DFT results

Pnnm CaCl2(100) on I4/mmm BaO2(110)
functional: r2SCAN+rVV10 with HSE06 band edges
barrier height for holes going from CaCl2 to BaO2: -2.56 eV
barrier height for electrons going from BaO2 to CaCl2: 0.62 eV

film of ZrSiO4 (110) (I41/amd) on YNbO4 (010) (C2/c)
functional: r2SCAN+rVV10 with HSE06 band edges
barrier height for holes going from ZrSiO4 to YNbO4: -0.21 eV
barrier height for electrons going from YNbO4 to ZrSiO4: 1.10 eV

Pm-3m LaAlO3(110) on F-43m GaP(110)
functional: r2SCAN+rVV10 with HSE06 band edges
barrier height for holes going from LaAlO3 to GaP: -3.41 eV
barrier height for electrons going from GaP to LaAlO3: -0.75 eV

film of La2Si2O7 (011) (P21/c) on Si (110) (Fd-3m)
functional: r2SCAN+rVV10 with HSE06 band edges
barrier height for holes going from La2Si2O7 to Si: -2.55 eV
barrier height for electrons going from Si to La2Si2O7: 3.28 eV